Relaxed structures from a DFT study of these cases:
- an O vacancy with 2 N in place of 2 O beside it near the interface of amorphous HfO2 on amorphous In2O3
- an O vacancy near the interface of amorphous HfO2 on amorphous In2O3

They can include metastable forms and reference structures, such as a clean host or a free molecule. Learned potentials proposed many of the starting structures, and made any amorphous part.

A periodic cell (Hf40In52N2O155, charge +6), relaxed in HSE06:
249
Lattice="11 0 0 0 11 0 0 0 26.2338" pbc="T T T"
Hf 7.501 8.343 0.008
O 10.962 9.48 0.05
Hf 5.347 5.682 0.111
O 9.423 7.236 0.221
O 3.585 6.662 0.284
O 5.811 9.703 0.318
O 2.204 3.774 0.436
In 9.7 0.162 0.626
O 0.953 0.853 0.581
O 7.636 0.935 0.768
O 10.47 4.687 0.949
In 1.598 5.736 0.878
In 0.57 2.84 1.245
O 2.844 9.963 1.152
In 5.579 0.513 1.412
O 6.137 7.356 1.382
In 4.157 8.402 1.397
O 8.566 9.377 1.546
O 3.681 1.597 1.566
O 9.813 1.902 1.917
O 5.256 4.799 1.918
In 10.65 8.406 1.918
In 7.903 2.86 2.017
O 1.537 7.504 2.095
In 2.034 0.279 2.515
O 6.077 2.124 2.684
In 4.253 3.171 2.806
O 1.196 4.954 2.856
O 8.028 4.751 3.049
In 10.084 5.258 3.076
O 0.143 10.207 3.079
O 1.239 2.092 3.209
In 7.387 9.394 3.228
O 5.511 10.307 3.229
In 6.121 6.154 3.293
O 4.217 7.547 3.383
O 10.014 7.268 3.586
In 2.268 6.597 3.817
In 10.228 1.592 3.992
O 8.215 2.124 4.124
O 3.501 4.565 4.211
O 7.161 7.663 4.212
O 2.61 10.66 4.515
In 6.3 1.049 4.616
In 1.589 3.689 4.582
O 10.411 3.7 4.648
O 4.316 2.049 4.684
In 4.179 9.146 4.824
O 7.836 10.544 4.874
In 0.742 9.656 5.027
In 7.986 3.917 5.156
O 6.183 5.187 5.249
O 2.221 8.154 5.284
In 8.874 7.479 5.399
O 1.327 5.654 5.557
O 10.66 0.524 5.701
In 4.708 3.772 5.87
O 8.973 5.526 5.958
In 3.175 0.926 6.149
O 5.053 10.747 6.143
O 6.603 2.582 6.205
O 1.763 2.549 6.344
O 10.248 8.848 6.3
O 4.598 7.959 6.587
In 8.963 10.517 6.594
In 10.745 4.831 6.732
In 2.651 6.747 6.909
O 7.54 7.914 7.045
In 5.981 6.378 7.064
O 4.152 5.244 7.304
O 4.142 2.374 7.516
In 0.352 1.562 7.552
O 9.941 3.134 7.711
O 1.88 10.871 7.667
In 5.718 9.406 7.771
In 6.009 1.476 7.858
O 1.49 4.982 8.048
O 7.404 10.849 7.999
O 10.142 0.037 8.371
O 1.589 7.705 8.407
In 2.894 3.626 8.582
O 7.13 5.217 8.584
O 9.8 5.911 8.609
In 0.452 9.379 8.587
In 8.165 7.203 8.941
O 4.74 10.936 8.986
O 5.95 7.774 9.073
O 1.587 2.041 9.412
In 9.085 4.01 9.377
In 0.658 6.174 9.467
O 9.585 8.761 9.548
In 2.746 0.219 9.652
O 6.408 2.382 9.673
In 8.645 10.791 9.895
In 5.984 4.392 10.1
O 3.873 4.34 10.258
O 0.035 4.383 10.524
O 9.371 1.759 10.579
O 1.475 9.798 10.56
In 5.636 0.794 10.822
O 6.815 10.061 10.801
In 0.344 2.355 11.078
O 7.95 7.224 11.14
In 5.842 8.018 11.086
O 8.012 4.227 11.202
O 0.496 7.082 11.306
O 3.685 0.992 11.381
In 9.716 8.175 11.595
O 5.778 5.806 11.674
O 3.81 7.514 11.914
O 9.125 10.159 12.007
In 3.747 5.333 12.087
In 1.971 8.435 12.119
In 8.407 2.506 12.374
O 6.764 1.248 12.505
In 0.011 5.248 12.46
O 1.038 1.179 12.69
In 7.651 5.732 12.671
O 10.431 3.325 12.877
O 5.957 8.78 13.047
O 1.907 5.582 13.134
In 7.269 10.372 13.143
In 3.381 1.825 13.225
O 4.521 3.591 13.202
In 10.648 10.755 13.213
O 9.537 6.518 13.349
O 0.06 8.726 13.371
O 9.345 1.344 14.011
O 1.901 3.165 14.124
O 7.434 3.621 14.105
O 2.874 8.783 14.111
Hf 4.651 7.824 14.182
O 4.127 5.86 14.388
O 6.667 6.172 14.465
Hf 0.273 2.182 14.597
O 8.303 9.127 14.688
N 4.017 0.599 14.776
Hf 5.553 4.3 14.802
Hf 9.882 7.922 14.902
Hf 2.398 4.892 15.037
O 0.531 0.09 15.118
O 7.068 0.546 15.229
O 0.876 6.976 15.395
In 2.478 10.397 15.357
O 10.017 3.506 15.492
Hf 8.217 2.38 15.59
O 5.451 8.159 15.925
O 3.681 3.644 15.957
O 9.111 6.508 16.214
N 1.651 7.468 16.247
Hf 5.2 0.995 16.311
O 6.195 2.766 16.286
O 2.713 6.885 16.378
Hf 6.896 6.876 16.417
Hf 8.078 10.259 16.463
O 1.046 1.946 16.608
O 5.676 5.291 16.64
O 10.05 9.222 16.567
O 9.278 0.867 16.686
O 1.229 4.606 16.708
Hf 10.087 4.801 16.995
O 8.323 3.681 17.285
O 2.025 10.087 17.416
O 6.245 10.664 17.445
Hf 0.136 0.359 17.546
Hf 2.595 2.906 17.582
O 7.644 8.457 17.558
O 3.738 1.147 17.734
Hf 6.451 4.14 18.05
O 0.124 6.883 18.145
O 7.309 5.971 18.325
Hf 9.573 8.345 18.445
O 4.531 3.477 18.492
Hf 1.68 8.364 18.47
O 10.602 4.253 18.837
O 8.514 10.214 18.894
O 1.492 1.4 18.991
O 0.119 9.564 18.97
O 10.122 1.309 19.116
O 2.765 6.6 19.146
Hf 6.485 9.64 19.165
Hf 3.004 0.126 19.543
O 2.133 3.801 19.469
Hf 1.041 5.625 19.561
O 5.646 7.885 19.579
O 2.965 9.039 19.831
O 4.996 10.794 19.873
O 8.998 7.306 19.992
Hf 0.199 2.741 20.119
O 6.192 4.502 20.132
Hf 7.108 6.47 20.3
Hf 8.709 0.723 20.417
Hf 4.177 3.57 20.422
O 7.071 1.874 20.483
O 0.708 7.437 20.62
Hf 3.934 7.234 20.744
O 3.581 1.64 20.846
O 7.143 10.305 21.052
O 9.457 2.564 21.248
O 0.251 4.849 21.241
O 3.529 5.148 21.447
O 8.384 5.271 21.411
O 1.769 10.727 21.362
Hf 5.608 0.752 21.615
O 5.599 6.677 21.733
Hf 7.454 3.536 21.813
Hf 9.857 6.666 21.917
O 0.933 2.434 22.024
Hf 1.191 8.907 21.974
O 5.367 2.866 22.091
O 7.832 7.801 22.07
O 9.371 0.15 22.215
O 2.953 7.883 22.355
O 10.18 8.64 22.593
O 4.215 10.88 22.746
Hf 2.426 1.103 22.842
Hf 8.127 9.645 22.957
Hf 1.162 4.436 23.085
O 0.472 6.469 23.192
Hf 10.169 1.819 23.328
O 6.539 4.726 23.257
O 6.727 0.241 23.447
O 8.162 2.623 23.425
Hf 4.466 4.503 23.446
O 2.957 2.998 23.468
Hf 6.774 6.729 23.492
O 0.788 0.629 23.926
O 9.032 6.429 23.881
O 1.296 8.964 24.024
O 2.657 5.33 24.069
O 10.712 3.685 24.151
O 6.441 8.722 24.194
O 4.837 6.426 24.282
Hf 2.782 7.317 24.444
Hf 5.073 10.383 24.608
Hf 10.498 7.935 24.739
O 3.149 0.636 24.832
O 8.797 9.228 24.824
O 9.307 1.107 25.033
O 3.579 9.077 25.102
Hf 7.415 1.886 25.164
O 4.882 3.953 25.364
O 5.476 1.229 25.538
O 7.116 6.377 25.55
O 1.113 7.027 25.611
Hf 1.761 10.343 25.606
In 9.104 5.163 25.657
In 3.521 2.43 25.814
O 7.8 3.6 26.194

A periodic cell (Hf40In52N2O155, charge +5, net moment 1 μB), relaxed in HSE06:
249
Lattice="11 0 0 0 11 0 0 0 26.2338" pbc="T T T"
Hf 7.496 8.361 0.007
Hf 5.344 5.7 0.12
O 10.959 9.493 0.058
O 9.414 7.255 0.227
O 3.575 6.674 0.295
O 5.807 9.714 0.322
O 2.204 3.776 0.466
In 9.697 0.174 0.614
O 0.954 0.865 0.587
O 7.638 0.94 0.757
O 10.46 4.691 0.945
In 1.578 5.735 0.872
O 2.834 9.961 1.159
In 0.568 2.846 1.271
In 5.581 0.523 1.418
O 6.137 7.368 1.385
In 4.161 8.412 1.404
O 8.563 9.389 1.547
O 3.675 1.597 1.578
O 9.809 1.9 1.924
O 5.252 4.808 1.924
In 10.645 8.411 1.923
In 7.903 2.867 2.014
O 1.523 7.489 2.098
In 2.035 0.279 2.526
O 6.077 2.131 2.681
In 4.252 3.176 2.812
O 1.185 4.934 2.855
O 8.027 4.751 3.05
In 10.082 5.249 3.091
O 0.153 10.199 3.086
O 1.234 2.082 3.223
In 7.392 9.393 3.232
O 5.516 10.306 3.224
In 6.118 6.153 3.302
O 4.216 7.539 3.376
O 9.997 7.262 3.574
In 2.267 6.576 3.812
In 10.217 1.577 4.003
O 8.207 2.125 4.122
O 3.49 4.564 4.215
O 7.155 7.665 4.216
O 2.628 10.646 4.511
In 6.308 1.047 4.623
In 1.582 3.676 4.599
O 10.405 3.679 4.647
O 4.325 2.051 4.685
In 4.19 9.132 4.823
O 7.856 10.547 4.867
In 0.762 9.647 5.036
In 7.981 3.913 5.167
O 6.182 5.181 5.245
O 2.232 8.132 5.272
In 8.877 7.468 5.395
O 1.303 5.637 5.556
O 10.669 0.503 5.698
In 4.708 3.768 5.882
O 8.989 5.516 5.95
O 5.077 10.743 6.132
In 3.198 0.91 6.151
O 6.606 2.578 6.212
O 1.782 2.522 6.345
O 10.265 8.825 6.28
O 4.615 7.965 6.574
In 8.982 10.482 6.595
In 10.735 4.796 6.759
In 2.65 6.715 6.892
O 7.58 7.908 7.047
In 5.977 6.382 7.077
O 4.143 5.242 7.287
O 4.16 2.356 7.524
In 0.383 1.514 7.557
O 1.908 10.842 7.635
O 9.96 3.065 7.691
In 5.758 9.404 7.755
In 6.038 1.473 7.874
O 1.499 4.917 8.046
O 7.429 10.843 7.986
O 1.569 7.636 8.372
O 10.171 10.99 8.368
O 7.099 5.234 8.534
In 2.889 3.567 8.612
In 0.469 9.324 8.606
O 9.818 5.781 8.65
In 8.213 7.131 8.934
O 5.965 7.763 9.029
O 4.775 10.933 8.989
O 1.59 1.968 9.452
In 9.232 3.846 9.467
In 0.687 6.105 9.481
O 9.607 8.694 9.533
In 2.783 0.176 9.637
O 6.448 2.349 9.695
In 8.688 10.745 9.887
In 6.058 4.367 10.079
O 3.939 4.264 10.234
O 9.386 1.782 10.541
O 1.547 9.734 10.479
O 0.152 4.265 10.556
In 5.63 0.784 10.85
O 6.843 10.053 10.783
In 5.849 7.953 11.03
O 7.969 7.207 11.123
In 0.375 2.193 11.182
O 8.07 4.22 11.211
O 0.497 7.057 11.268
O 3.668 0.951 11.419
In 9.748 8.145 11.646
O 5.822 5.725 11.678
O 3.848 7.441 11.767
O 9.265 10.17 11.918
In 3.78 5.272 12.038
In 2.017 8.399 12.061
In 8.401 2.484 12.387
O 6.794 1.191 12.51
In 0.002 5.184 12.456
In 7.686 5.753 12.686
O 0.924 1.006 12.841
O 10.4 3.263 12.886
O 1.922 5.635 12.991
O 6.071 8.665 12.98
In 7.353 10.281 13.016
O 4.476 3.489 13.242
In 3.289 1.748 13.286
O 9.582 6.497 13.328
O 0.169 8.623 13.411
In 10.434 10.559 13.581
O 3.088 8.867 13.871
O 9.285 1.317 14.049
O 1.818 3.217 14.071
O 7.39 3.585 14.119
Hf 4.734 7.768 14.103
O 4.095 5.821 14.266
O 6.604 6.147 14.444
O 8.583 9.342 14.501
Hf 0.256 2.162 14.603
Hf 5.524 4.29 14.763
N 3.8 0.591 14.921
Hf 2.263 5.055 14.917
Hf 10.384 7.559 15.08
O 6.989 0.49 15.219
O 0.501 0.115 15.35
In 2.388 10.156 15.365
O 9.902 3.37 15.513
O 0.324 5.667 15.499
Hf 8.123 2.269 15.586
O 1.361 8.142 15.705
O 5.535 8.232 15.826
O 3.335 3.825 16.102
O 6.031 2.725 16.241
O 8.909 6.475 16.154
Hf 5.189 0.878 16.285
Hf 8.079 10.128 16.338
O 2.756 6.535 16.374
Hf 6.86 6.861 16.428
O 9.937 9.005 16.549
O 5.624 5.267 16.612
N 2.261 7.67 16.614
O 9.208 0.748 16.705
O 0.991 2.179 16.662
Hf 9.871 4.806 16.837
O 8.199 3.616 17.265
O 6.251 10.606 17.454
Hf 0.167 0.46 17.564
O 7.611 8.442 17.604
O 2.056 10.228 17.577
Hf 2.695 2.785 17.67
O 3.816 1.133 17.824
Hf 6.379 4.125 18.037
O 0.139 6.99 18.139
O 7.257 5.938 18.32
O 4.53 3.456 18.547
Hf 1.672 8.441 18.539
Hf 9.568 8.414 18.489
O 10.786 4.303 18.558
O 0.071 9.685 18.935
O 1.484 1.43 19.038
O 8.509 10.186 19.027
O 10.075 1.418 19.084
O 2.764 6.626 19.215
Hf 6.494 9.649 19.179
O 2.144 3.856 19.457
Hf 1.015 5.702 19.52
Hf 3.001 0.109 19.567
O 5.64 7.891 19.609
O 2.977 9.046 19.933
O 4.989 10.792 19.908
O 8.997 7.231 19.968
Hf 0.187 2.822 20.074
O 6.167 4.514 20.15
Hf 7.091 6.468 20.285
Hf 8.706 0.766 20.42
O 7.059 1.9 20.506
Hf 4.16 3.596 20.47
O 0.663 7.517 20.612
Hf 3.933 7.258 20.776
O 3.58 1.661 20.863
O 7.117 10.348 21.107
O 9.457 2.624 21.237
O 0.191 4.881 21.159
O 1.754 10.748 21.385
O 3.492 5.155 21.514
O 8.343 5.304 21.465
Hf 5.602 0.769 21.624
Hf 7.434 3.561 21.834
O 5.599 6.663 21.753
Hf 9.834 6.708 21.901
O 0.946 2.477 21.972
Hf 1.196 8.926 22
O 5.356 2.892 22.125
O 7.834 7.837 22.06
O 9.371 0.192 22.214
O 2.944 7.888 22.394
O 10.17 8.675 22.613
Hf 2.423 1.134 22.838
O 4.213 10.899 22.762
Hf 1.174 4.481 23.03
Hf 8.125 9.68 22.957
O 0.479 6.491 23.139
Hf 10.177 1.862 23.315
O 6.533 4.733 23.307
O 8.17 2.646 23.428
O 6.732 0.277 23.495
O 2.95 3.018 23.476
Hf 4.458 4.524 23.473
Hf 6.779 6.744 23.485
O 0.784 0.672 23.918
O 9.037 6.464 23.89
O 1.287 8.982 24.049
O 10.736 3.726 24.102
O 2.634 5.339 24.102
O 6.439 8.737 24.19
O 4.831 6.445 24.297
Hf 2.777 7.327 24.465
Hf 5.068 10.403 24.618
Hf 10.485 7.962 24.744
O 3.142 0.65 24.838
O 8.79 9.262 24.839
O 9.322 1.146 25.031
O 3.576 9.092 25.114
Hf 7.414 1.89 25.156
O 4.862 3.971 25.391
O 5.464 1.248 25.557
O 7.112 6.396 25.551
O 1.086 7.023 25.604
Hf 1.762 10.36 25.617
In 9.087 5.189 25.667
In 3.511 2.439 25.826
O 7.794 3.611 26.193

A periodic cell (Hf40In52N2O155, charge +5, net moment 1 μB), relaxed in HSE06:
249
Lattice="11 0 0 0 11 0 0 0 26.2338" pbc="T T T"
Hf 7.485 8.363 0
O 10.948 9.5 0.047
Hf 5.33 5.705 0.11
O 9.403 7.254 0.218
O 3.568 6.683 0.286
O 5.791 9.713 0.314
O 2.196 3.784 0.448
In 9.684 0.174 0.602
O 0.949 0.869 0.572
O 7.627 0.941 0.748
O 10.457 4.697 0.933
In 1.577 5.746 0.861
O 2.828 9.966 1.141
In 0.563 2.849 1.253
In 5.574 0.523 1.412
O 6.133 7.371 1.386
In 4.151 8.415 1.397
O 8.558 9.389 1.539
O 3.669 1.602 1.574
O 9.806 1.902 1.908
O 5.247 4.811 1.913
In 10.643 8.415 1.91
In 7.9 2.869 2
O 1.522 7.497 2.098
In 2.031 0.281 2.509
O 6.076 2.134 2.67
In 4.252 3.179 2.804
O 1.189 4.939 2.845
O 8.028 4.754 3.039
In 10.085 5.25 3.072
O 0.152 10.203 3.079
O 1.23 2.084 3.211
In 7.392 9.388 3.225
O 5.519 10.308 3.221
In 6.123 6.156 3.288
O 4.215 7.541 3.368
O 9.995 7.262 3.56
In 2.269 6.577 3.806
In 10.218 1.573 3.988
O 8.211 2.126 4.106
O 3.49 4.564 4.21
O 7.155 7.665 4.218
O 2.635 10.645 4.497
In 6.317 1.049 4.606
In 1.58 3.676 4.588
O 10.404 3.681 4.636
O 4.333 2.053 4.675
In 4.198 9.133 4.815
O 7.868 10.548 4.853
In 0.772 9.646 5.023
In 7.992 3.917 5.15
O 6.189 5.182 5.231
O 2.241 8.13 5.272
In 8.887 7.465 5.383
O 1.306 5.636 5.553
O 10.678 0.503 5.688
In 4.717 3.769 5.87
O 8.993 5.516 5.955
In 3.211 0.91 6.135
O 5.092 10.747 6.123
O 6.618 2.583 6.193
O 1.794 2.523 6.338
O 10.279 8.819 6.267
O 4.632 7.967 6.566
In 8.996 10.475 6.58
In 10.743 4.796 6.757
In 2.662 6.71 6.884
O 7.598 7.915 7.042
In 5.993 6.383 7.058
O 4.156 5.242 7.276
In 0.401 1.504 7.545
O 4.175 2.35 7.514
O 1.927 10.838 7.624
O 9.982 3.055 7.684
In 5.786 9.402 7.738
In 6.06 1.468 7.848
O 1.514 4.917 8.045
O 7.45 10.84 7.971
O 1.595 7.63 8.375
O 10.194 10.973 8.359
O 7.112 5.251 8.515
In 2.904 3.562 8.599
In 0.491 9.313 8.603
O 9.84 5.768 8.657
In 8.238 7.125 8.926
O 5.986 7.768 9.023
O 4.798 10.931 8.977
O 1.607 1.958 9.453
In 9.28 3.819 9.471
In 0.707 6.105 9.485
O 9.642 8.665 9.544
In 2.808 0.176 9.618
O 6.483 2.349 9.665
In 8.73 10.719 9.881
In 6.098 4.363 10.058
O 3.98 4.242 10.212
O 9.411 1.757 10.543
O 0.185 4.247 10.547
O 1.584 9.733 10.471
In 5.654 0.793 10.812
O 6.884 10.072 10.762
In 5.872 7.92 11.018
O 7.984 7.191 11.126
In 0.402 2.149 11.195
O 8.104 4.208 11.198
O 0.542 7.068 11.282
O 3.695 0.944 11.414
O 5.854 5.696 11.684
In 9.768 8.103 11.686
O 3.87 7.418 11.758
O 9.313 10.127 11.913
In 3.811 5.265 11.999
In 2.054 8.412 12.047
In 8.417 2.474 12.38
In 0.012 5.166 12.434
O 6.778 1.214 12.5
In 7.736 5.731 12.694
O 0.894 0.941 12.859
O 10.428 3.235 12.869
O 1.958 5.537 12.945
O 6.048 8.696 12.933
In 7.349 10.298 12.956
In 3.343 1.692 13.298
O 4.423 3.526 13.292
O 9.644 6.476 13.329
O 0.233 8.6 13.535
In 10.385 10.513 13.642
O 3.07 8.793 13.888
O 1.836 3.127 14.032
O 9.272 1.327 14.051
O 7.389 3.597 14.106
Hf 4.774 7.778 14.102
O 4.079 5.859 14.34
O 6.621 6.157 14.418
O 8.526 9.473 14.471
Hf 0.236 2.124 14.593
Hf 5.539 4.309 14.777
Hf 2.317 4.894 14.831
N 3.798 0.527 14.939
Hf 10.641 7.57 15.236
O 6.964 0.564 15.255
O 0.485 0.123 15.385
In 2.357 10.101 15.364
O 9.913 3.4 15.47
Hf 8.12 2.292 15.592
O 0.539 5.647 15.581
O 5.668 8.261 15.782
O 3.4 3.74 16.069
O 1.384 8.304 16.129
O 9.018 6.456 16.152
Hf 5.171 0.912 16.305
O 6.043 2.771 16.261
Hf 8.047 10.157 16.323
Hf 6.97 6.864 16.4
O 9.874 8.996 16.518
O 5.662 5.321 16.6
N 3.223 7.433 16.627
O 9.201 0.768 16.708
O 0.981 2.234 16.653
O 3.051 6.297 16.686
Hf 9.915 4.777 16.846
O 8.224 3.642 17.265
O 6.226 10.622 17.462
Hf 0.176 0.504 17.567
O 7.614 8.458 17.606
O 2.153 10.336 17.603
Hf 2.691 2.804 17.696
O 3.859 1.214 17.869
Hf 6.385 4.156 18.037
O 0.128 6.989 18.111
O 7.277 5.956 18.312
Hf 1.679 8.435 18.251
O 4.494 3.587 18.532
Hf 9.557 8.429 18.49
O 10.76 4.318 18.601
O 0.126 9.662 18.824
O 1.474 1.457 19.028
O 8.524 10.184 19.049
O 10.07 1.421 19.094
O 2.699 6.638 19.187
Hf 6.484 9.653 19.179
Hf 2.966 0.074 19.546
O 2.118 3.873 19.48
Hf 0.968 5.74 19.56
O 5.611 7.896 19.56
O 2.891 9.02 19.828
O 4.952 10.754 19.916
O 8.971 7.251 19.958
Hf 0.178 2.835 20.093
O 6.17 4.528 20.143
Hf 7.071 6.484 20.281
Hf 8.683 0.783 20.42
O 7.03 1.913 20.485
Hf 4.138 3.613 20.465
Hf 3.897 7.29 20.727
O 0.551 7.471 20.677
O 3.572 1.669 20.849
O 7.097 10.365 21.1
O 9.43 2.634 21.237
O 0.171 4.862 21.191
O 1.743 10.75 21.359
O 3.49 5.181 21.495
O 8.326 5.315 21.451
Hf 5.569 0.781 21.605
O 5.571 6.717 21.728
Hf 7.415 3.573 21.825
Hf 9.808 6.72 21.904
O 0.916 2.47 21.986
O 7.814 7.85 22.049
Hf 1.162 8.931 21.965
O 5.339 2.904 22.118
O 9.354 0.201 22.208
O 2.908 7.9 22.352
O 10.144 8.689 22.621
Hf 2.409 1.138 22.825
O 4.196 10.904 22.755
Hf 8.108 9.689 22.955
Hf 1.139 4.481 23.053
O 0.432 6.476 23.186
Hf 10.156 1.862 23.313
O 6.505 4.756 23.28
O 8.15 2.662 23.425
O 6.715 0.292 23.49
O 2.928 3.027 23.462
Hf 4.434 4.534 23.461
Hf 6.748 6.763 23.471
O 0.771 0.668 23.908
O 8.998 6.476 23.888
O 1.271 8.988 24.019
O 10.705 3.719 24.129
O 2.614 5.35 24.094
O 6.422 8.753 24.179
O 4.806 6.458 24.28
Hf 2.758 7.342 24.44
Hf 5.055 10.413 24.608
Hf 10.471 7.963 24.736
O 3.129 0.661 24.826
O 8.773 9.27 24.838
O 9.302 1.14 25.019
Hf 7.397 1.89 25.145
O 3.559 9.101 25.09
O 4.851 3.978 25.376
O 7.087 6.406 25.539
O 5.449 1.254 25.556
In 9.077 5.186 25.648
O 1.091 7.06 25.611
Hf 1.748 10.362 25.594
In 3.504 2.442 25.82
O 7.784 3.615 26.183

A periodic cell (Hf40In52N2O155, charge +5, net moment 1 μB), relaxed in HSE06:
249
Lattice="11 0 0 0 11 0 0 0 26.2338" pbc="T T T"
Hf 7.507 8.318 0.002
O 10.966 9.457 0.039
Hf 5.348 5.657 0.102
O 9.428 7.215 0.218
O 3.585 6.634 0.279
O 5.809 9.684 0.328
O 2.21 3.753 0.438
In 9.706 0.142 0.627
O 0.948 0.832 0.575
O 7.636 0.916 0.77
O 10.472 4.667 0.941
In 1.604 5.719 0.871
O 2.842 9.951 1.144
In 0.569 2.82 1.236
In 5.576 0.501 1.412
O 6.135 7.334 1.371
In 4.149 8.382 1.377
O 8.568 9.362 1.54
O 3.677 1.584 1.561
O 9.811 1.887 1.919
O 5.252 4.785 1.916
In 10.653 8.385 1.905
In 7.899 2.846 2.01
O 1.544 7.491 2.086
In 2.03 0.266 2.506
O 6.072 2.114 2.68
In 4.244 3.16 2.801
O 1.193 4.949 2.852
O 8.021 4.743 3.04
In 10.08 5.246 3.066
O 0.144 10.191 3.068
O 1.238 2.084 3.205
In 7.391 9.4 3.224
O 5.512 10.308 3.239
In 6.114 6.152 3.286
O 4.216 7.546 3.376
O 10.009 7.255 3.573
In 2.267 6.591 3.814
In 10.223 1.593 3.996
O 8.209 2.125 4.123
O 3.494 4.564 4.204
O 7.158 7.665 4.199
O 2.605 10.661 4.516
In 6.296 1.048 4.62
In 1.58 3.688 4.58
O 10.405 3.696 4.64
O 4.313 2.053 4.684
In 4.178 9.149 4.819
O 7.838 10.547 4.873
In 0.735 9.655 5.022
In 7.979 3.921 5.151
O 6.178 5.198 5.248
O 2.217 8.152 5.275
In 8.864 7.478 5.391
O 1.32 5.653 5.557
O 10.659 0.526 5.704
In 4.703 3.783 5.865
O 8.974 5.526 5.946
O 5.046 10.754 6.144
In 3.172 0.932 6.154
O 6.598 2.589 6.202
O 1.758 2.554 6.34
O 10.234 8.848 6.274
O 4.591 7.974 6.588
In 8.963 10.512 6.601
In 10.739 4.846 6.748
In 2.636 6.76 6.912
O 7.542 7.922 7.046
In 5.972 6.393 7.077
O 4.138 5.258 7.293
O 4.139 2.393 7.513
In 0.353 1.575 7.563
O 9.947 3.147 7.725
O 1.884 10.901 7.687
In 5.71 9.428 7.781
In 6.011 1.499 7.87
O 7.403 10.867 7.996
O 1.486 5.005 8.061
O 10.14 0.049 8.377
O 1.574 7.722 8.406
In 2.903 3.657 8.586
O 7.114 5.244 8.583
O 9.795 5.914 8.609
In 0.467 9.409 8.64
In 8.164 7.218 8.948
O 4.742 10.971 8.995
O 5.936 7.799 9.074
O 1.586 2.082 9.423
In 9.109 4.011 9.415
In 0.646 6.196 9.485
O 9.591 8.777 9.567
In 2.757 0.274 9.673
O 6.418 2.404 9.678
In 8.647 10.817 9.91
In 6.001 4.416 10.12
O 3.888 4.363 10.255
O 9.388 1.811 10.585
O 0.036 4.436 10.566
O 1.498 9.838 10.563
In 5.648 0.823 10.843
O 6.813 10.086 10.796
In 0.361 2.419 11.108
O 7.928 7.244 11.124
In 5.843 8.047 11.096
O 8.005 4.255 11.212
O 0.492 7.115 11.313
O 3.698 1.064 11.393
In 9.689 8.19 11.631
O 5.777 5.824 11.696
O 3.824 7.529 11.892
O 9.125 10.202 12.004
In 3.745 5.355 12.087
In 1.981 8.451 12.114
In 8.422 2.549 12.403
O 6.792 1.272 12.51
In 0.027 5.318 12.539
O 1.056 1.231 12.702
In 7.635 5.761 12.702
O 10.442 3.381 12.9
O 1.956 5.623 13.138
O 5.974 8.801 13.065
O 4.539 3.648 13.212
In 7.281 10.401 13.188
In 10.656 10.788 13.201
In 3.396 1.884 13.255
O 9.486 6.599 13.331
O 0.07 8.758 13.342
O 9.368 1.401 14.028
O 2.915 8.849 14.033
O 7.451 3.689 14.122
O 1.904 3.237 14.166
Hf 4.653 7.846 14.203
O 4.081 5.906 14.526
O 6.618 6.222 14.486
Hf 0.297 2.197 14.619
O 8.36 9.185 14.697
N 4.031 0.638 14.784
Hf 5.532 4.337 14.848
Hf 9.97 7.959 14.949
O 0.539 0.093 15.091
Hf 2.376 4.944 15.115
O 7.082 0.604 15.231
O 0.482 6.224 15.275
In 2.498 10.403 15.329
O 10.107 3.567 15.527
Hf 8.261 2.467 15.619
N 0.977 7.42 15.719
O 3.71 3.627 15.962
O 5.42 8.212 15.95
Hf 5.215 1.044 16.324
O 6.237 2.81 16.314
O 9.067 6.666 16.338
O 2.112 7.305 16.333
Hf 6.88 6.925 16.445
Hf 8.09 10.318 16.465
O 1.077 1.903 16.603
O 10.028 9.357 16.602
O 9.281 0.941 16.704
O 5.665 5.329 16.677
O 1.41 4.545 16.944
Hf 10.207 4.923 16.983
O 8.357 3.828 17.246
O 2.008 10.047 17.343
Hf 0.133 0.305 17.523
O 6.279 10.74 17.476
Hf 2.605 2.895 17.598
O 7.609 8.518 17.562
O 3.763 1.087 17.748
Hf 6.479 4.176 18.058
O 0.117 6.804 18.131
Hf 1.739 8.27 18.322
O 7.275 6.028 18.353
Hf 9.575 8.292 18.396
O 4.563 3.448 18.498
O 10.617 4.22 18.821
O 0.166 9.449 18.921
O 8.545 10.194 18.927
O 1.505 1.357 18.987
O 10.146 1.253 19.133
O 2.809 6.543 19.099
Hf 6.511 9.641 19.156
Hf 3.011 0.077 19.514
O 2.165 3.728 19.536
Hf 1.086 5.563 19.538
O 5.654 7.89 19.59
O 2.958 8.981 19.748
O 4.995 10.748 19.893
O 9.007 7.318 19.996
Hf 0.21 2.705 20.107
O 6.22 4.49 20.146
Hf 7.12 6.477 20.322
Hf 8.722 0.693 20.425
Hf 4.19 3.528 20.421
O 7.078 1.846 20.487
O 0.716 7.332 20.64
Hf 3.945 7.216 20.708
O 3.599 1.592 20.85
O 7.148 10.284 21.066
O 0.273 4.791 21.231
O 9.465 2.538 21.251
O 3.556 5.12 21.445
O 8.409 5.248 21.399
O 1.791 10.674 21.351
Hf 5.609 0.724 21.61
O 5.598 6.674 21.738
Hf 7.47 3.514 21.8
Hf 9.89 6.625 21.888
Hf 1.195 8.855 21.931
O 0.935 2.38 22.023
O 5.379 2.838 22.097
O 7.836 7.778 22.079
O 9.385 0.117 22.225
O 2.964 7.859 22.329
O 10.192 8.599 22.577
Hf 2.434 1.061 22.828
O 4.23 10.846 22.757
Hf 8.134 9.621 22.954
Hf 1.176 4.396 23.073
O 6.55 4.708 23.245
O 0.485 6.422 23.198
Hf 10.178 1.79 23.323
O 8.172 2.603 23.424
Hf 4.476 4.48 23.429
O 6.74 0.215 23.468
O 2.966 2.963 23.46
Hf 6.779 6.707 23.492
O 0.798 0.595 23.928
O 9.047 6.4 23.877
O 1.302 8.932 23.997
O 10.729 3.649 24.149
O 2.667 5.298 24.063
O 6.447 8.696 24.213
O 4.842 6.402 24.28
Hf 2.781 7.291 24.418
Hf 5.077 10.36 24.613
Hf 10.505 7.902 24.719
O 3.155 0.608 24.831
O 8.808 9.196 24.816
O 9.313 1.08 25.033
O 3.579 9.044 25.102
Hf 7.42 1.854 25.153
O 4.888 3.929 25.356
O 5.476 1.208 25.54
O 7.123 6.35 25.549
In 9.107 5.137 25.644
O 1.122 7.011 25.605
Hf 1.757 10.315 25.586
In 3.521 2.41 25.799
O 7.805 3.574 26.186
